Simulation summary

(001)-oriented Cd1 Pb2 S3 surface [Cmcm, no. 63], t_film = 11.7 Å / r2SCAN+SOC / CBM depth below vacuum: 3.3 eV
(010)-oriented Ag2 Hg1 Se3 Si1 Te1 surface [Cm, no. 8], t_film = 16.7 Å / r2SCAN+SOC / CBM depth below vacuum: 4.8 eV
(100)-oriented Bi1 N1 O1 Th2 surface [I-4m2, no. 119], t_film = 4.1 Å / HSE06 / CBM depth below vacuum: 2.0 eV
(11-20)-oriented Cl6 In1 Mg1 V1 surface [P312, no. 149], t_film = 12.6 Å / r2SCAN+rVV10 / CBM depth below vacuum: 5.9 eV
(001)-oriented orthorhombic CsMnO4 surface, t_film = 11.9 Å / SG4 / CBM depth below vacuum: 4.7 eV
(11-20)-oriented Br3 Cs1 surface [R-3m, no. 166], t_film = 16.0 Å / r2SCAN+D3(BJ)-ATM+SOC / CBM depth below vacuum: 4.2 eV
Ga2 S1 Se1 [Pm, no. 6], ultrathin sheet, layer number N = 1 / HSE06+D3(BJ) / CBM depth below vacuum: 3.4 eV
(010)-oriented Ag2 Se2 Sn1 Te1 surface [Cmc21, no. 36], t_film = 11.3 Å / LDA / CBM depth below vacuum: 4.9 eV
SnZnSSe, Br substituting for Se in a sheet, 11.1% Br / HSE06 (remark: doubtful) / CBM depth below vacuum: 4.1 eV
Ag2TeI6 [P-31m], sheet, 4 layers / rVV10 / CBM depth below vacuum: 4.9 eV
(100)-oriented Ba1 O3 Pt1 Sr1 surface [C2/m, no. 12], t_film = 6.5 Å / r2SCAN / CBM depth below vacuum: 1.4 eV
(110)-oriented Mg3 Pb4 Se7 surface [C2/m, no. 12], t_film = 8.0 Å / HSE06 / CBM depth below vacuum: 2.9 eV
Zn4S3Te [R3m], (11-20) surface, 7.8 Å film / HSE12s+SOC / CBM depth below vacuum: 3.2 eV
(11-20)-oriented Cs1 La1 Te2 surface [R-3m, no. 166], t_film = 14.1 Å / PBEsol / CBM depth below vacuum: 2.7 eV
Bi2 S1 Sb2 Te5 [Cm, no. 8], ultrathin sheet, layer number N = 1 / SCAN / CBM depth below vacuum: 4.4 eV
NiAs-type MgTe [P63/mmc], (11-20) surface, 10.5 Å film / HSE12s / CBM depth below vacuum: 4.1 eV
(110)-oriented Pb2 S1 Se3 Sn2 surface [P4mm, no. 99], t_film = 11.9 Å / LDA / CBM depth below vacuum: 3.8 eV
(100)-oriented Pb5 Se4 Te1 surface [I4/mmm, no. 139], t_film = 8.7 Å / HSE06 / CBM depth below vacuum: 3.5 eV
CaBe2N2 [I4/mcm], (100) surface, 5.5 Å film / HSE06 / CBM depth below vacuum: 2.5 eV
ReSTe [P-1], sheet, 3 layers / r2SCAN+D3(BJ) / CBM depth below vacuum: 4.2 eV
S1 Te1 W1, neutral vacant W site (12-fold site) in a sheet, simulation box of 36 atoms / LDA / CBM depth below vacuum: 4.8 eV
(110)-oriented As1 B2 P1 surface [I-42d, no. 122], t_film = 11.5 Å / HISS / CBM depth below vacuum: 4.8 eV
(11-20)-oriented Cd4 Se1 Te4 Zn1 surface [R3m, no. 160], t_film = 4.5 Å / r2SCAN / CBM depth below vacuum: 3.3 eV
(11-20)-oriented LiNbO3-type MgSnO3 surface, t_film = 7.9 Å / TASK / CBM depth below vacuum: 4.3 eV
Cs6AlSb3 [P21/m], (010) surface, 12.9 Å film / HSE12s / CBM depth below vacuum: 1.7 eV
RbCl2 [I4/mmm], (100) surface, 11.2 Å film / r2SCAN / CBM depth below vacuum: 4.0 eV
(11-20)-oriented Ba1 I1 O6 Rh1 surface [P312, no. 149], t_film = 10.5 Å / HSE06 / CBM depth below vacuum: 4.1 eV
(010)-oriented Au1 Cd1 K1 S2 surface [P2/c, no. 13], t_film = 10.7 Å / r2SCAN+rVV10 / CBM depth below vacuum: 2.7 eV
Hf1 S6 Zr2 [R-3, no. 148], ultrathin sheet, layer number N = 1 / N12-SX / CBM depth below vacuum: 4.9 eV
B1 Se1 [Fmm2, no. 42], ultrathin sheet, 2-layer slab / LDA (remark: doubtful: the result may owe much to the strain of another method's geometry) / CBM depth below vacuum: 3.4 eV
Br1 I2 La1 [Cmcm, no. 63], ultrathin sheet, 2-layer slab / rMS-RPBEl / CBM depth below vacuum: 3.5 eV
(11-20)-oriented Al1 As1 Ca1 O1 surface [P63mc, no. 186], t_film = 3.9 Å / r2SCAN+D3(BJ) / CBM depth below vacuum: 2.3 eV